{"compound": "LaPt₄Zn", "space_group": "F4̄3m, cubic", "system": "neutral point defect Nᵢ, 24-site supercell", "method": "r²SCAN+SOC", "mean density of states in a window of roughly ±0.4 eV centred on EF [states/eV per atom]": 0.430}